| Formula | System | Method | Remark | Result |
|---|---|---|---|---|
| CHCHCHCCCHO* → CCHCHCCCHO* + H* on Rh(211) | - | harmonic transition-state theory on rev-vdW-DF2 | this method missed its lab check on barriers | base-10 logarithm of the forward reaction rate constant in s⁻¹ at 200 °C 10.2; base-10 logarithm of the forward reaction rate constant in s⁻¹ at 300 °C 10.7; base-10 logarithm of the forward reaction rate constant in s⁻¹ at 400 °C 11.1; log10 of the backward rate constant in site⁻¹ s⁻¹ at 300 °C and unit coverages 6.2 |
| HCHO* → HCO* + H* on Cu(111) | - | harmonic transition-state theory on optB88-vdW//rev-vdW-DF2 | the same calculation in rev-vdW-DF2 missed its lab check on barriers | base-10 logarithm of the forward reaction rate constant in s⁻¹ at 200 °C 6.1; base-10 logarithm of the forward reaction rate constant in s⁻¹ at 300 °C 7.4; base-10 logarithm of the forward reaction rate constant in s⁻¹ at 400 °C 8.3; log10 of the backward rate constant in site⁻¹ s⁻¹ at 300 °C and unit coverages 8.6; log10 of the reaction probability per gas-surface collision at 300 °C -7.0 |
| the reaction cyclo[C(CHCH)CHCHCHCHCH]* + O* → cyclo[C(CHC)CHCHCHCHCH]* + OH* on Ru(0001) | - | harmonic transition-state theory on r2SCAN+rVV10//rev-vdW-DF2 | the same calculation in rev-vdW-DF2 missed its lab check on barriers | log10 of the forward reaction rate per site in s⁻¹ at unit coverages and 200 °C -2.3; log10 of the forward reaction rate per site in s⁻¹ at unit coverages and 300 °C 0.4; log10 of the forward reaction rate per site in s⁻¹ at unit coverages and 400 °C 2.3; log10 of the backward rate constant in site⁻¹ s⁻¹ at 300 °C and unit coverages 4.4 |
| reaction HfI* → Hf* + I* on Si-terminated HfSi(210) (axes b < c < a) | - | harmonic transition-state theory on optB88-vdW//rev-vdW-DF2 | the same calculation in rev-vdW-DF2 missed its lab check on barriers | base-10 logarithm of the forward reaction rate constant in s⁻¹ at 200 °C 3.0; base-10 logarithm of the forward reaction rate constant in s⁻¹ at 300 °C 4.9; base-10 logarithm of the forward reaction rate constant in s⁻¹ at 400 °C 6.1; log10 of the backward rate constant in site⁻¹ s⁻¹ at 300 °C and unit coverages 13.1 |
| dissociation of adsorbed MoO(OH)Cl2 into adsorbed MoOCl2 and OH on Si-terminated hexagonal MoSi2(10-11) | - | harmonic transition-state theory on r2SCAN+rVV10//rev-vdW-DF2 | the same calculation in rev-vdW-DF2 missed its lab check on barriers | base-10 logarithm of the forward reaction rate constant in s⁻¹ at 200 °C 7.1; base-10 logarithm of the forward reaction rate constant in s⁻¹ at 300 °C 8.1; base-10 logarithm of the forward reaction rate constant in s⁻¹ at 400 °C 8.8; log10 of the backward rate constant in site⁻¹ s⁻¹ at 300 °C and unit coverages 0.8 |
| the reaction Ti(CH3CH(CH3)O)3(NH3)* → Ti(CH3CH(CH3)O)2(NH3)* + CH3CH(CH3)O* on N/Ti-terminated TiN(100) | - | harmonic transition-state theory on optB88-vdW//rev-vdW-DF2 | the same calculation in rev-vdW-DF2 missed its lab check on barriers | base-10 logarithm of the forward reaction rate constant in s⁻¹ at 200 °C -1.0; base-10 logarithm of the forward reaction rate constant in s⁻¹ at 300 °C 1.5; base-10 logarithm of the forward reaction rate constant in s⁻¹ at 400 °C 3.2; log10 of the backward rate constant in site⁻¹ s⁻¹ at 300 °C and unit coverages 8.2 |
| C6* (chain) → 2 CCC* on Si-terminated NiSi2(111) | chain-C6: a chain of bare carbon atoms | harmonic transition-state theory on RPBE//rev-vdW-DF2 | the surface itself rearranges; a much lower path may exist | base-10 logarithm of the forward reaction rate constant in s⁻¹ at 200 °C -7.5; base-10 logarithm of the forward reaction rate constant in s⁻¹ at 300 °C -3.5; base-10 logarithm of the forward reaction rate constant in s⁻¹ at 400 °C -0.8 |
| reaction iPr-dad* → CH3CH(CH2)NCHCHNCH(CH3)CH3* + H* on Ni-terminated δ-Ni2Si(100) (axes b < a < c) | iPr-dad: 1,4-diisopropyl-1,4-diazabutadiene | harmonic transition-state theory on RPBE//rev-vdW-DF2 | - | base-10 logarithm of the forward reaction rate constant in s⁻¹ at 200 °C 0.9; base-10 logarithm of the forward reaction rate constant in s⁻¹ at 300 °C 2.9; base-10 logarithm of the forward reaction rate constant in s⁻¹ at 400 °C 4.3; log10 of the backward rate constant in site⁻¹ s⁻¹ at 300 °C and unit coverages 7.1; log10 of the reaction probability per gas-surface collision at 300 °C -14.5 |
| decomposition of Al(N(CH3)2)2Cl* to Al(N(CH3)2)Cl* and N(CH3)2* on the Al/Sc-terminated (111) surface of Al3Sc | - | harmonic transition-state theory on RPBE//rev-vdW-DF2 | - | base-10 logarithm of the forward reaction rate constant in s⁻¹ at 200 °C 5.8; base-10 logarithm of the forward reaction rate constant in s⁻¹ at 300 °C 7.1; base-10 logarithm of the forward reaction rate constant in s⁻¹ at 400 °C 8.0; log10 of the backward rate constant in site⁻¹ s⁻¹ at 300 °C and unit coverages 5.6; log10 of the reaction probability per gas-surface collision at 300 °C -7.8 |
| SiI3N(CH3)2* → SiI2N(CH3)2* + I* on the Si-terminated tetragonal WSi2(112) surface | - | harmonic transition-state theory on optB88-vdW//rev-vdW-DF2 | the same calculation in rev-vdW-DF2 missed its lab check on barriers | base-10 logarithm of the forward reaction rate constant in s⁻¹ at 200 °C 11.3; base-10 logarithm of the forward reaction rate constant in s⁻¹ at 300 °C 11.6; base-10 logarithm of the forward reaction rate constant in s⁻¹ at 400 °C 11.8; log10 of the backward rate constant in site⁻¹ s⁻¹ at 300 °C and unit coverages -2.6; log10 of the reaction probability per gas-surface collision at 300 °C 0.0 |
| splitting of chemisorbed Al(CH3)Cl2 into adsorbed Al(CH3)Cl and a chlorine adatom on Al-terminated Al3Ti(110) | - | harmonic transition-state theory on RPBE//rev-vdW-DF2 | - | base-10 logarithm of the forward reaction rate constant in s⁻¹ at 200 °C 10.5; base-10 logarithm of the forward reaction rate constant in s⁻¹ at 300 °C 10.9; base-10 logarithm of the forward reaction rate constant in s⁻¹ at 400 °C 11.2; log10 of the backward rate constant in site⁻¹ s⁻¹ at 300 °C and unit coverages 11.8; log10 of the reaction probability per gas-surface collision at 300 °C 0.0 |
| Si3H8* → SiH3SiHSiH3* + H* on Si-precovered Ni/Si-terminated NiSi(111) (2.6 Si/nm²) | slab area 1.16 × 10⁻¹⁴ cm² per cell | harmonic transition-state theory on optB88-vdW//rev-vdW-DF2 | the same calculation in rev-vdW-DF2 missed its lab check on clean surfaces' barriers | base-10 logarithm of the forward reaction rate constant in s⁻¹ at 200 °C 8.9; base-10 logarithm of the forward reaction rate constant in s⁻¹ at 300 °C 9.4; base-10 logarithm of the forward reaction rate constant in s⁻¹ at 400 °C 9.7; log10 of the backward rate constant in site⁻¹ s⁻¹ at 300 °C and unit coverages 3.1; log10 of the reaction probability per gas-surface collision at 300 °C -1.7 |
| reaction Al(C2H5)(EtCp)* → Al(C2H5)* + (EtCp)* on Al-terminated RuAl(100) | - | harmonic transition-state theory on RPBE//rev-vdW-DF2 | - | base-10 logarithm of the forward reaction rate constant in s⁻¹ at 200 °C 9.0; base-10 logarithm of the forward reaction rate constant in s⁻¹ at 300 °C 9.9; base-10 logarithm of the forward reaction rate constant in s⁻¹ at 400 °C 10.5; log10 of the backward rate constant in site⁻¹ s⁻¹ at 300 °C and unit coverages 9.1 |
| decomposition SiClF* → SiF* + Cl* over Si-terminated IrSi(011), indexed with b < a < c | - | harmonic transition-state theory on optB88-vdW//rev-vdW-DF2 | the same calculation in rev-vdW-DF2 missed its lab check on barriers | base-10 logarithm of the forward reaction rate constant in s⁻¹ at 200 °C 8.1; base-10 logarithm of the forward reaction rate constant in s⁻¹ at 300 °C 8.9; base-10 logarithm of the forward reaction rate constant in s⁻¹ at 400 °C 9.5; log10 of the backward rate constant in site⁻¹ s⁻¹ at 300 °C and unit coverages 9.4 |
| cleavage of hydrogen from surface-bound SiH2I, with SiHI and H both staying adsorbed, on C54-TiSi2(111) terminated by silicon | - | harmonic transition-state theory on r2SCAN+rVV10//rev-vdW-DF2 | the same calculation in rev-vdW-DF2 missed its lab check on barriers | base-10 logarithm of the forward reaction rate constant in s⁻¹ at 200 °C 9.6; base-10 logarithm of the forward reaction rate constant in s⁻¹ at 300 °C 10.2; base-10 logarithm of the forward reaction rate constant in s⁻¹ at 400 °C 10.5; log10 of the backward rate constant in site⁻¹ s⁻¹ at 300 °C and unit coverages 8.2 |
| reaction O2* → 2 O* on Ru/Si-terminated CsCl-type RuSi(110) precovered with 13.4 O per nm² | slab area 0.97 × 10⁻¹⁴ cm² per cell | harmonic transition-state theory on RPBE//rev-vdW-DF2 | the surface itself rearranges; the layer rearranges into a higher form than its reference, and a lower one may exist; an adsorbed state may be short-lived; it may split as it lands; the layer has a lower arrangement that the search missed; may include a further rebuilding of the surface; the path may rise further; only an estimate, as no saddle converged | base-10 logarithm of the forward reaction rate constant in s⁻¹ at 200 °C 12.4; base-10 logarithm of the forward reaction rate constant in s⁻¹ at 300 °C 12.5; base-10 logarithm of the forward reaction rate constant in s⁻¹ at 400 °C 12.6 |
| the reaction Al(CH3)3F* → Al(CH3)2F* + CH3* on Mo(321) | - | harmonic transition-state theory on RPBE//rev-vdW-DF2 | a bond is so stretched that an adsorbate may be little more than its pieces; the barrier may be far too high, as the path may not begin at the reactant's lowest pose; the path may not begin at the reactant's pose | base-10 logarithm of the forward reaction rate constant in s⁻¹ at 200 °C 11.1; base-10 logarithm of the forward reaction rate constant in s⁻¹ at 300 °C 11.5; base-10 logarithm of the forward reaction rate constant in s⁻¹ at 400 °C 11.8 |
| the reaction Ir(Me-amd)* → Ir* + Me-amd* on Al/Ir-terminated IrAl(110) | Me-amd: N,N'-dimethylacetamidinate | harmonic transition-state theory on optB88-vdW//rev-vdW-DF2 | the same calculation in rev-vdW-DF2 missed its lab check on barriers | base-10 logarithm of the forward reaction rate constant in s⁻¹ at 200 °C 6.0; base-10 logarithm of the forward reaction rate constant in s⁻¹ at 300 °C 6.8; base-10 logarithm of the forward reaction rate constant in s⁻¹ at 400 °C 7.4; log10 of the backward rate constant in site⁻¹ s⁻¹ at 300 °C and unit coverages 10.3 |
| *MoF5 + *SiCl3 → *MoF4 + *SiCl3F on Si-terminated Mo3Si(110) | - | harmonic transition-state theory on r2SCAN+rVV10//rev-vdW-DF2 | the same calculation in rev-vdW-DF2 missed its lab check on barriers; further bonds break past the saddle | log10 of the forward reaction rate per site in s⁻¹ at unit coverages and 200 °C 2.5; log10 of the forward reaction rate per site in s⁻¹ at unit coverages and 300 °C 4.4; log10 of the forward reaction rate per site in s⁻¹ at unit coverages and 400 °C 5.7 |
| elementary step Mo(NH)I2* → MoI2* + NH* on the Mo/N termination of β-Mo2N(001) | - | harmonic transition-state theory on rev-vdW-DF2 | this method missed its lab check on barriers; the program warned about an electronic state | base-10 logarithm of the forward reaction rate constant in s⁻¹ at 200 °C 4.8; base-10 logarithm of the forward reaction rate constant in s⁻¹ at 300 °C 6.1; base-10 logarithm of the forward reaction rate constant in s⁻¹ at 400 °C 7.1; log10 of the backward rate constant in site⁻¹ s⁻¹ at 300 °C and unit coverages 6.9 |
| the reaction SiBr2Cl* → SiBrCl* + Br* on Si-terminated TaSi2(10-12) | - | harmonic transition-state theory on rev-vdW-DF2 | this method missed its lab check on barriers | base-10 logarithm of the forward reaction rate constant in s⁻¹ at 200 °C 10.9; base-10 logarithm of the forward reaction rate constant in s⁻¹ at 300 °C 11.2; base-10 logarithm of the forward reaction rate constant in s⁻¹ at 400 °C 11.4; log10 of the backward rate constant in site⁻¹ s⁻¹ at 300 °C and unit coverages 8.8 |
| the reaction CH2CH* → C2H2* + H* on Ir(211) | - | harmonic transition-state theory on optB88-vdW//rev-vdW-DF2 | the same calculation in rev-vdW-DF2 missed its lab check on barriers | base-10 logarithm of the forward reaction rate constant in s⁻¹ at 200 °C 6.3; base-10 logarithm of the forward reaction rate constant in s⁻¹ at 300 °C 7.4; base-10 logarithm of the forward reaction rate constant in s⁻¹ at 400 °C 8.2; log10 of the backward rate constant in site⁻¹ s⁻¹ at 300 °C and unit coverages 4.4 |
| splitting of chemisorbed MoOCl into adsorbed MoCl and an oxygen adatom on Si-terminated Mo5Si3(110) | - | harmonic transition-state theory on RPBE//rev-vdW-DF2 | the saddle has no imaginary mode on a rigid slab | base-10 logarithm of the forward reaction rate constant in s⁻¹ at 200 °C 13.0; base-10 logarithm of the forward reaction rate constant in s⁻¹ at 300 °C 13.1; base-10 logarithm of the forward reaction rate constant in s⁻¹ at 400 °C 13.1; log10 of the backward rate constant in site⁻¹ s⁻¹ at 300 °C and unit coverages 7.7 |
| the reaction CH3CO* → CH3C* + O* on Co/Si-terminated CoSi2(110) | - | harmonic transition-state theory on optB88-vdW//rev-vdW-DF2 | the same calculation in rev-vdW-DF2 missed its lab check on barriers | base-10 logarithm of the forward reaction rate constant in s⁻¹ at 200 °C 7.0; base-10 logarithm of the forward reaction rate constant in s⁻¹ at 300 °C 7.9; base-10 logarithm of the forward reaction rate constant in s⁻¹ at 400 °C 8.6; log10 of the backward rate constant in site⁻¹ s⁻¹ at 300 °C and unit coverages -2.5 |
| reaction of the adsorbed tetramethylethylenediamine complex Co(tmeda)Cl2 with adsorbed AlI2 to yield the adsorbates Co(tmeda)Cl and AlClI2 on CoAl(110) terminated by aluminum and cobalt | tmeda: tetramethylethylenediamine | harmonic transition-state theory on optB88-vdW//rev-vdW-DF2 | the same calculation in rev-vdW-DF2 missed its lab check on barriers; a bond is so stretched that an adsorbate may be little more than its pieces; the barrier may be far too high, as the path may not begin at the reactant's lowest pose; further bonds break past the saddle | log10 of the forward reaction rate per site in s⁻¹ at unit coverages and 200 °C 3.3; log10 of the forward reaction rate per site in s⁻¹ at unit coverages and 300 °C 4.9; log10 of the forward reaction rate per site in s⁻¹ at unit coverages and 400 °C 6.0 |
| TaCl* + H* → Ta* + HCl* on an Al-terminated Al3Ta(110) slab | - | harmonic transition-state theory on RPBE//rev-vdW-DF2 | a lower minimum lies just before the saddle | log10 of the forward reaction rate per site in s⁻¹ at unit coverages and 200 °C -8.2; log10 of the forward reaction rate per site in s⁻¹ at unit coverages and 300 °C -4.4; log10 of the forward reaction rate per site in s⁻¹ at unit coverages and 400 °C -1.8 |
| the reaction Ta(NH)Cl* → TaNCl* + H* on N-terminated ε-TaN(10-11) | - | harmonic transition-state theory on r2SCAN+rVV10//rev-vdW-DF2 | the same calculation in rev-vdW-DF2 missed its lab check on barriers | base-10 logarithm of the forward reaction rate constant in s⁻¹ at 200 °C 5.3; base-10 logarithm of the forward reaction rate constant in s⁻¹ at 300 °C 6.6; base-10 logarithm of the forward reaction rate constant in s⁻¹ at 400 °C 7.6; log10 of the backward rate constant in site⁻¹ s⁻¹ at 300 °C and unit coverages -0.1 |
| reaction acac* + HI* → Hacac* + I* on Ni(111) | Hacac: acetylacetone (enol), acac: acetylacetonate | harmonic transition-state theory on r2SCAN+rVV10//rev-vdW-DF2 | the same calculation in rev-vdW-DF2 missed its lab check on barriers | log10 of the forward reaction rate per site in s⁻¹ at unit coverages and 200 °C 12.2; log10 of the forward reaction rate per site in s⁻¹ at unit coverages and 300 °C 12.3; log10 of the forward reaction rate per site in s⁻¹ at unit coverages and 400 °C 12.4; log10 of the backward rate constant in site⁻¹ s⁻¹ at 300 °C and unit coverages 0.2 |
| surface reaction SiN(CH3)2* → N(CH3)2* + Si* on the Si-terminated NbSi2(10-12) surface | - | harmonic transition-state theory on RPBE//rev-vdW-DF2 | a lower path, on which other bonds change too, may exist | base-10 logarithm of the forward reaction rate constant in s⁻¹ at 200 °C 0.0; base-10 logarithm of the forward reaction rate constant in s⁻¹ at 300 °C 2.1; base-10 logarithm of the forward reaction rate constant in s⁻¹ at 400 °C 3.6; log10 of the backward rate constant in site⁻¹ s⁻¹ at 300 °C and unit coverages 5.9 |